MS-PBEl gives Y3Ni4Ge4 (space group Immm) a density of states within about 0.4 eV of the Fermi level of 0.571 states/eV per atom.